crystal & symmetry & case & method & ΔH$_{f}$ (E$_{F}$ = E$_{VBM}$ + E$_{g}$/2) [eV] \\
\hline
Ba$_{3}$W$_{2}$O$_{9}$ & R$\bar{3}$c & point defect K$_{\mathrm{Ba}}$, in the growth environment that most promotes this defect & r2SCAN with HSE06 band edges & 0.16 \\
Mg$_{3}$TeSe$_{2}$ & Cc & point defect Te$_{\mathrm{i}}$, in the growth environment that most promotes this defect & r2SCAN+rVV10 with HSE06 band edges & 2.28 \\